Relaxed structures from a DFT study of one S atom on free-standing graphene with a four-atom hole (one C and its three neighbours)

They can include metastable forms, forms that only their symmetry keeps from distorting, and reference structures, such as a clean host or a free molecule. Many lattices were held, and may come from another functional. Learned potentials proposed many of the starting structures, and made any amorphous part.

A sheet (68 C and 1 S atoms), relaxed in r2SCAN+rVV10:
69
Lattice="14.7365 0 0 -7.3683 12.7622 0 0 0 14" pbc="T T F"
C 6.058 2.1 6.649
C 8.596 2.13 6.643
C 6.089 3.517 6.637
C 8.585 3.548 6.611
C -1.191 3.581 6.642
C 11.072 3.568 6.609
C 4.848 4.198 6.649
C 7.341 4.24 6.615
C -2.439 4.27 6.616
C -0.002 4.324 6.642
C 9.824 4.259 6.594
C -2.439 5.69 6.604
C 0.017 5.713 6.64
C 7.364 5.664 6.612
C 9.83 5.677 6.585
C -3.673 6.389 6.591
C -1.214 6.408 6.625
C 6.143 6.382 6.644
C 8.6 6.381 6.594
C -3.661 7.807 6.604
C -1.197 7.817 6.638
C 8.626 7.808 6.609
C -4.889 8.518 6.616
C -2.425 8.507 6.625
C -4.86 9.942 6.644
C -2.41 9.92 6.64
C -3.623 10.597 6.642
C 7.352 0.006 6.674
C 9.851 0.031 6.721
C 2.037 1.175 6.681
C 4.775 1.376 6.662
C 7.334 1.421 6.655
C 9.869 1.446 6.675
C 12.436 1.49 6.738
C 3.468 2.002 6.667
C 0.837 2.091 6.679
C -0.98 2.193 6.683
C 11.131 2.162 6.658
C 3.579 3.448 6.662
C 1.138 3.504 6.664
C 2.387 4.201 6.665
C 2.443 5.646 6.67
C 4.897 5.644 6.656
C 1.251 6.404 6.665
C 3.681 6.365 6.675
C 1.268 7.824 6.688
C 3.714 7.799 6.706
C 6.187 7.827 6.676
C 0.038 8.53 6.674
C 2.501 8.531 6.727
C 4.953 8.518 6.723
C 7.439 8.564 6.659
C 0.042 9.948 6.688
C 7.509 10.03 6.739
C -1.196 10.643 6.664
C 1.27 10.663 6.726
C -5.953 10.827 6.686
C -3.766 11.995 6.664
C -1.258 12.054 6.669
C 1.242 12.081 6.704
C -5.143 12.433 6.68
C -2.538 12.728 6.664
C 4.978 9.94 6.838
C 2.514 9.959 6.771
C 3.727 12.106 6.837
C 12.295 0.102 6.939
C 6.238 10.6 6.939
C 3.746 10.671 6.852
S 6.403 12.208 7.415

A sheet (68 C and 1 S atoms), relaxed in r2SCAN+rVV10:
69
Lattice="14.7365 0 0 -7.3683 12.7622 0 0 0 14" pbc="T T F"
C 3.648 3.578 6.644
C 6.134 3.555 6.646
C 7.379 4.247 6.649
C 2.422 4.28 6.649
C 4.896 4.267 6.629
C 2.423 5.698 6.635
C 4.891 5.683 6.619
C 7.356 5.671 6.646
C 3.656 6.397 6.624
C 6.12 6.387 6.629
C 3.644 7.814 6.636
C 6.094 7.812 6.644
C 4.872 8.523 6.649
C 4.869 0.039 6.748
C 7.369 0.015 6.701
C 12.683 1.185 6.709
C 7.387 1.428 6.686
C 9.945 1.383 6.691
C 4.852 1.454 6.707
C 11.253 2.011 6.696
C -0.85 2.101 6.707
C 6.123 2.138 6.676
C 8.661 2.108 6.68
C 0.963 2.205 6.712
C 3.588 2.171 6.692
C -1.153 3.512 6.692
C 8.632 3.523 6.669
C 11.142 3.457 6.691
C 1.176 3.591 6.674
C -2.402 4.209 6.692
C 9.873 4.206 6.68
C -0.013 4.334 6.671
C 9.824 5.65 6.686
C -2.457 5.653 6.696
C -0.032 5.723 6.667
C -1.267 6.413 6.69
C 1.197 6.417 6.653
C 8.578 6.389 6.677
C 11.039 6.372 6.702
C -3.73 7.806 6.729
C -1.283 7.832 6.71
C 1.182 7.825 6.664
C 8.535 7.832 6.708
C -2.516 8.539 6.747
C -0.054 8.539 6.697
C 2.409 8.516 6.653
C 9.768 8.525 6.748
C 7.281 8.568 6.693
C 2.396 9.928 6.668
C 4.846 9.947 6.674
C -0.056 9.956 6.71
C 3.608 10.606 6.672
C -1.285 10.671 6.747
C 1.18 10.651 6.69
C 5.94 10.824 6.713
C 3.75 12.003 6.693
C -1.257 12.088 6.729
C 1.243 12.063 6.696
C 5.123 12.447 6.708
C 2.521 12.737 6.692
C 2.284 1.502 6.766
C -2.528 9.967 6.787
C 7.209 10.032 6.766
C -4.994 9.946 6.853
C -3.762 10.68 6.863
C -3.743 12.113 6.853
C 2.424 0.111 6.95
C 8.483 10.606 6.95
S -6.428 12.219 7.381
